First-principles data

At the DFT-r2SCAN level, RhNiNb2 [I4/mmm] shows an ε″ (interband, 0.5 eV) of 74, an ε″ (interband, 0.75 eV) of 43, an ε″ (interband, 1 eV) of 42, an ε″ (interband, 1.25 eV) of 43, an ε″ (interband, 1.5 eV) of 48 and an ε″ (interband, 2 eV) of 31.
According to DFT-r2SCAN, Zr4CSb2N [P-3m1] has an ε″ (interband, 3 eV) of 14 and an ε″ (interband, 5 eV) of 9.3.
At the DFT-r2SCAN level, Zn2Pt2YBa [P-3m1] shows an ε″ (interband, 3 eV) of 9.0 and an ε″ (interband, 5 eV) of 4.4.
At the DFT-r2SCAN level, Hf2Pd2In [P4/mbm] shows an ε″ (interband, 0.5 eV) of 33, an ε″ (interband, 0.75 eV) of 35, an ε″ (interband, 1 eV) of 26, an ε″ (interband, 1.25 eV) of 31, an ε″ (interband, 1.5 eV) of 30 and an ε″ (interband, 2 eV) of 18.